formula  case  functional  remark  post-impact energy of the relaxed slab and all species leaving it, kinetic energy excluded, with respect to the original slab and the isolated projectile [eV]
Br-terminated Si(100)-(2×1) (one Br per dimer atom)  one impact of a neutral 25 eV Xe atom, normal incidence at 0 K, aimed 0.1 Å off the highest Si, the path missing an Br 2.1 Å above the top by 0.77 Å and a top-level Si by 0.10 Å  r2SCAN+rVV10 on r2SCAN geometries  not checked against measurements; one trajectory, not a mean  5.81
rearranged form of amorphous Si3N4 with NH2 and NH  one impact of a neutral 25 eV Ne atom, incident along the normal, aimed at a point 0.1 Å from the highest Si atom, on a line that passes 0.60 Å from H 0.7 Å above the top and 0.66 Å from N at the top, slab at 0 K  RPBE on r2SCAN geometries  not checked against measurements; a longer run might end differently; one trajectory, not a mean; a learned potential made the glass  6.22